Simulation summary

According to BEEF-vdW, the (11-20) surface of AcCuTeO6 (P312) (10.4 Å film) has a VBM depth below vacuum of 6.57 eV.